{"formula": "Nb5W4Mo", "sg": "P4/mmm", "case": "(110) surface, 4.5 Å film", "xc": "PBEsol", "surface energy γ [J/m²]": 2.97}
{"formula": "SrMgGe", "sg": "Pnma", "case": "(100) surface, 7.8 Å film", "xc": "optPBE-vdW", "remark": "doubtful: it includes the strain energy of another functional's geometry", "surface energy γ [J/m²]": 1.01}
{"formula": "ZrPdIn2", "sg": "No. 123", "case": "(110) slab, 4.5 Å film", "xc": "r²SCAN+D3(BJ)", "surface energy γ [J/m²]": 1.44}
{"formula": "RuPtZnAl", "sg": "No. 216", "case": "(110) slab, 8.5 Å film", "xc": "PBEsol", "surface energy γ [J/m²]": 2.17}
{"formula": "Y5ZrN6", "sg": "No. 12", "case": "(010) slab, 15.3 Å film", "xc": "PBEsol", "surface energy γ [J/m²]": 2.23}
{"formula": "Ti2RuRh", "sg": "No. 225", "case": "(110) slab, 10.8 Å film", "xc": "WC", "remark": "doubtful: it includes the strain energy of another functional's geometry", "surface energy γ [J/m²]": 2.18}
{"formula": "MgLaNi2P2", "sg": "No. 164", "case": "(11-20) slab, 7.9 Å film", "xc": "r2SCAN", "surface energy γ [J/m²]": 1.16}
{"formula": "CdZn3S3Se", "sg": "No. 8", "case": "(010) slab, 3.9 Å film", "xc": "HSE06", "surface energy γ [J/m²]": 0.30}